DFT results

| Compound | Space group | Case | Theory | Remark | Result |
|---|---|---|---|---|---|
| wurtzite aluminum nitride | - | complex of a Ge atom occupying an Al lattice site and a Si atom occupying an Al lattice site (GeAl–SiAl), +1 charge state, S = 1/2, symmetry close to Cs | r2SCAN on HSE06 geometries | this charge is never the stable one | total spin population on the Al atoms 0.09 electrons; total spin population on the Ge atoms 0.31 electrons; total spin population on the N atoms 0.57 electrons; total spin population on the Si atoms 0.02 electrons |
| alpha-alumina | No. 167 | complex of an Y atom occupying an Al lattice site and an Al-site vacancy (YAl–VAl), defect charge 0, electron spin 1/2, point symmetry ~C1 | PBEsol on HSE06 geometries | a lower, rearranged state exists | total spin population on the Al atoms -0.01 electrons; total spin population on the O atoms 1.01 electrons; total spin population on the Y atoms 0.00 electrons |